We ran ωB97M-V//ωB97X-D3(BJ) on the product complex of the gas-phase silylation TaI5 + Si2H6 → Ta(SiH3)I4 + SiH3I (singlet) (remark: not checked against measurements) and found that its enthalpy at 298 K with respect to the infinitely separated reactants is -1.8 kJ mol⁻¹.
When an isolated pair of neutral Mg and Ga atoms (lowest electronic state found, relative to the separate atoms) is calculated with scalar-relativistic LDA (remark: not checked against measurements), the energy relative to the separated atoms at R = 0.2 Å is 7101.2 eV, the energy relative to the separated atoms at R = 0.25 Å is 4507.0 eV, the energy relative to the separated atoms at R = 0.3 Å is 2947.0 eV, the energy relative to the separated atoms at R = 0.35 Å is 1995.8 eV, the energy relative to the separated atoms at R = 0.4 Å is 1393.0 eV and the energy relative to the separated atoms at R = 0.45 Å is 999.5 eV.
We ran DFT (r2SCAN) on Si3Ge (P-4m2) doped to a level of 2.5×10²⁰/cm³ by replacing 0.694% of its Si with P (ordered alloy, periodic array of neutral dopants, site beside 4 Si, at the undoped r2SCAN lattice, site symmetry -42m) (remark: the same calculation in HSE06 missed its lab check; another form is close in energy, and other methods may prefer it) and found that its spin-orbit-induced relative change in m*_opt of the undoped host at equivalent rigid-band electron doping is 0.0 %.
When W in Im-3m (under a constant hydrostatic pressure of 4 GPa, in tension along [100], other stresses relaxed, stress and strain counted from the hydrostatic state) is calculated with DFT (r2SCAN), the σ_true (tension, ε = 1%) is 4.63 GPa, the σ_true (tension, ε = 2.5%) is 10.9 GPa, the σ_true (tension, ε = 5%) is 19.7 GPa, the σ_true (tension, ε = 7.5%) is 26.5 GPa, the σ_true (tension, ε = 10%) is 30.8 GPa and the σ_true (tension, ε = 12.5%) is 32.5 GPa.
When the reaction MoO2Cl2 → MoOCl2* + O* at a full inhibitor layer of acetylacetone (enol) (bound by Hacac → C5H7O2* + ½ H2; 2.7 per nm²) on Co(0001) (clean surface) (1.47 nm² cell, gas at 10 Pa) is calculated with transition-state theory on rev-vdW-DF2//r2SCAN+rVV10 (remark: not checked against measurements; from a constrained structure, not a true saddle; the inhibitors move aside, over an unknown barrier; the top may be a constrained point on the way into the layer; with estimated vibrations), the log10(k_rev/s⁻¹) at 400 °C is 6.0.
When polar orthorhombic HfO2 (S.G. 29, Pca21), 3.12% O site vacancies, uncompensated ((111) film at -2% biaxial strain, Hf32O62 cell, single domain, axis 1 the long one and 3 along the polarization as counted from fluorite) is calculated with DFT (LDA) (remark: not checked against measurements), the stiffness coefficient C44 is 99 GPa, the stiffness coefficient C55 is 111 GPa and the stiffness coefficient C66 is 154 GPa.
When an O atom (bonded to 4 In; 3.16 Å from the defect) at an O vacancy holding two H (charge 0; as two H on metals; the missing O was bonded to 2 In and 2 Zn; nearest metals In at 2.0 Å, Zn at 2.2 Å, In at 2.3 Å, Zn at 2.5 Å and Zn at 3.5 Å) in amorphous InGaZnO4 of low density (5.53 g/cm³) is calculated with HSE06 on r2SCAN geometries (remark: such values missed their lab check; a learned potential made the glass; the sign means little, as η is near 1), the ¹⁷O NMR quadrupolar coupling parameter C_Q is -1.61 MHz.
When the reaction SiClN(CH3)2* → SiN(CH3)2* + Cl* on Mo/Si-terminated tetragonal MoSi2(110) is calculated with harmonic transition-state theory on rev-vdW-DF2 (remark: this method missed its lab check on barriers), the log10 k_fwd (s⁻¹) at 200 °C is 10.2, the log10 k_fwd (s⁻¹) at 300 °C is 10.9, the log10 k_fwd (s⁻¹) at 400 °C is 11.4 and the log10 of the reverse reaction rate per site in s⁻¹ at unit coverages and 300 °C is 10.0.
When the gas-phase dissociation BCl2(NMe3) → BCl(NMe3) + Cl is calculated with PBE0-D3(BJ)//ωB97X-D3(BJ) (remark: not checked against measurements), the dissociation energy at 0 K is 4.61 eV.
We ran scalar-relativistic r2SCAN on a two-atom system of uncharged B and C in free space (lowest electronic state found, spin-unrestricted) and found that its ⟨S^2⟩ at 1.2 Å separation is 3.76.
When an O atom (bonded to Ru, and to Ir of the surface; one of 3 alike) of intact adsorbed RuO4 on 0.25 ML O(fcc)/Ir(111)-(2×2) (coverage 0.98 per nm²) is calculated with RPBE ΔSCF on r2SCAN+rVV10 geometries (remark: not checked against measurements; a bond of the surface opens), the O 1s core-electron binding energy shift (ΔCEBE) relative to O bound to Ru in an isolated RuO4 molecule once the adsorbate-free substrate's work function is added is -3.93 eV.
We ran hybrid DFT (HSE06) on Bi on Ga's site in wurtzite GaN in P63mc (neutral) and found that its Bi–N interatomic distance (3 closest N neighbours) is 2.23 Å, its Bi–N stretching force constant for the 3 nearest N neighbors is 9.7 eV/Å², its distance between Bi and its 4th closest N neighbour is 2.34 Å and its bond-stretching force constant k between Bi and its 4th closest N atom is 5.6 eV/Å².